First-principles data

1. BaNi3(CO3)4 (R32): r²SCAN+U (remark: Some of its fitted couplings may be false, so none of these values can be relied on) Neel temperature 6.3 K, mean field temperature 9.2 K, Curie Weiss temperature -2.9 K, magnon bandwidth 2.8 meV, fastest magnon speed 0.73 km/s